Computed values

We ran r2SCAN+rVV10 on a Cu atom (in C5H12CuNO; bonded to O and N, and to 2 Si of the surface) of the adsorbed product of the step Si-H* + Cu(dmap)2 → Si-Cu(dmap)* + Hdmap (dmap = 1-dimethylamino-2-propoxo) on H-covered Si(100)-p(2×1) with all dimers doubly occupied (one H per dimer Si) (surface concentration Γ = 0.85 nm⁻²) (remark: the product may have lower forms) and found that its d(Cu–O) is 1.87 Å, its d(Cu–N) is 2.06 Å, its shortest Cu–Si_surf bond distance is 2.20 Å, its longest Cu–Si bond length to the surface is 2.41 Å and its z − z(top heavy atom of the adsorbate-free surface) is 1.1 Å.